Crystal  Symmetry  Functional  Result
ScRuPtIn  F-43m  r2SCAN  nearest neighbours (Ru–In) 2.79 Å; nearest neighbours (Sc–Pt) 2.79 Å; nearest neighbours (Sc–Ru) 2.79 Å
monoclinic Ca3(PO4)2  P2_1/c  r2SCAN  nearest neighbours (P–O) 1.53 Å; nearest neighbours (Ca–O) 2.26 Å
tetragonal Zr2MnPd  P4/mmm  r2SCAN  nearest neighbours (Zr–Pd) 2.91 Å; nearest neighbours (Zr–Mn) 2.92 Å
monoclinic Cs2Au2Cd3  C2/m  r2SCAN  nearest neighbours (Au–Cd) 2.83 Å; nearest neighbours (Cs–Au) 3.57 Å
monoclinic FeRu2Ir6  C2/m  r2SCAN  nearest neighbours (Ir–Ir) 2.63 Å; nearest neighbours (Fe–Ir) 2.67 Å; nearest neighbours (Ru–Ir) 2.67 Å
trigonal TlPbSbBr6  P-31c  r2SCAN+rVV10  nearest neighbours (Sb–Br) 2.82 Å; nearest neighbours (Pb–Br) 3.02 Å; nearest neighbours (Tl–Br) 3.25 Å
monoclinic LaAl4Am3O12  C2  r2SCAN  nearest neighbours (Al–O) 1.88 Å; nearest neighbours (Am–O) 2.39 Å; nearest neighbours (La–O) 2.42 Å
tetragonal Pt4AgZn5  P4/mmm  r2SCAN  nearest neighbours (Pt–Zn) 2.63 Å; nearest neighbours (Ag–Zn) 2.81 Å
cubic LaNi4In  F-43m  r2SCAN  nearest neighbours (Ni–Ni) 2.49 Å; nearest neighbours (La–Ni) 2.96 Å; nearest neighbours (Ni–In) 2.96 Å
orthorhombic Hf3NiRh2Ga2Al  Amm2  r2SCAN  nearest neighbours (Ni–Al) 2.45 Å; nearest neighbours (Ni–Ga) 2.47 Å; nearest neighbours (Rh–Al) 2.69 Å; nearest neighbours (Hf–Rh) 2.73 Å
orthorhombic LiMnF5  Pmmn  r2SCAN+U  nearest neighbours (Mn–F) 1.78 Å; nearest neighbours (Li–F) 1.87 Å
monoclinic PdPt3Sb2  C2/m  r2SCAN  nearest neighbours (Pt–Sb) 2.63 Å; nearest neighbours (Pd–Sb) 2.71 Å
cubic Ra2MnPuO6  Fm-3m  r2SCAN+U  nearest neighbours (Mn–O) 1.96 Å; nearest neighbours (Pu–O) 2.23 Å; nearest neighbours (Ra–O) 2.97 Å
tetragonal ScFeBC  P4/nmm  r2SCAN  nearest neighbours (B–C) 1.46 Å; nearest neighbours (Fe–B) 2.17 Å; nearest neighbours (Sc–C) 2.22 Å
HgCd4Po5  R3m  r2SCAN+rVV10  nearest neighbours (Cd–Po) 2.90 Å; nearest neighbours (Hg–Po) 2.91 Å
tetragonal NaAcTiO4  P4/nmm  r2SCAN  nearest neighbours (Ti–O) 1.73 Å; nearest neighbours (Na–O) 2.28 Å; nearest neighbours (Ac–O) 2.55 Å
CaNi2Cu  R-3m  r2SCAN  nearest neighbours (Ni–Cu) 2.44 Å; nearest neighbours (Ca–Ni) 2.86 Å; nearest neighbours (Ca–Cu) 2.88 Å
Eu3Ga2  C2/c  r2SCAN  nearest neighbours (Ga–Ga) 2.53 Å; nearest neighbours (Eu–Ga) 3.12 Å
orthorhombic Y3Ir2PtIn2Sn  Amm2  r2SCAN  nearest neighbours (Pt–Sn) 2.75 Å; nearest neighbours (Pt–In) 2.78 Å; nearest neighbours (Ir–Sn) 2.79 Å; nearest neighbours (Y–Ir) 2.98 Å
monoclinic Y3Cu2Zn4  C2/m  r2SCAN  nearest neighbours (Cu–Zn) 2.50 Å; nearest neighbours (Y–Zn) 3.00 Å; nearest neighbours (Y–Cu) 3.02 Å
rhombohedral SrIrInSn  R3m  r2SCAN  nearest neighbours (Ir–Sn) 2.70 Å; nearest neighbours (Ir–In) 2.83 Å; nearest neighbours (Sr–Ir) 3.18 Å
Sc2AgZn  Pmma  r2SCAN  nearest neighbours (Sc–Zn) 2.85 Å; nearest neighbours (Sc–Ag) 2.92 Å
tetragonal Ni2PdPtGe2  P4mm  r2SCAN  nearest neighbours (Ni–Ge) 2.36 Å; nearest neighbours (Pd–Ge) 2.43 Å; nearest neighbours (Pt–Ge) 2.45 Å
monoclinic RbPbMnBr5  C2/c  r2SCAN+U+rVV10  nearest neighbours (Mn–Br) 2.51 Å; nearest neighbours (Pb–Br) 2.91 Å; nearest neighbours (Rb–Br) 3.32 Å
monoclinic AgPtCl6  C2/c  r2SCAN+rVV10  nearest neighbours (Pt–Cl) 2.31 Å; nearest neighbours (Ag–Cl) 2.47 Å
tetragonal ordered Ba0.8Ca0.2ZrO3  P4/mmm  r2SCAN  nearest neighbours (Zr–O) 2.03 Å; nearest neighbours (Ca–O) 2.88 Å; nearest neighbours (Ba–O) 2.96 Å
orthorhombic Sc6Ir5Ag  Immm  r2SCAN  nearest neighbours (Sc–Ir) 2.77 Å; nearest neighbours (Sc–Ag) 2.83 Å
cubic MgIn5S8  F-43m  r2SCAN  nearest neighbours (Mg–S) 2.48 Å; nearest neighbours (In–S) 2.53 Å
K3Np2O7  P-1  r2SCAN+U  nearest neighbours (Np–O) 1.92 Å; nearest neighbours (K–O) 2.65 Å
orthorhombic Pb4PoS3  Amm2  r2SCAN+rVV10  nearest neighbours (Pb–S) 2.88 Å; nearest neighbours (Pb–Po) 3.17 Å
hexagonal CsBaHg4  P6/mmm  r2SCAN  nearest neighbours (Hg–Hg) 3.03 Å; nearest neighbours (Ba–Hg) 3.58 Å; nearest neighbours (Cs–Hg) 4.06 Å
orthorhombic Sc4InBiO  Cmcm  r2SCAN  nearest neighbours (Sc–O) 2.17 Å; nearest neighbours (Sc–In) 2.99 Å; nearest neighbours (Sc–Bi) 3.02 Å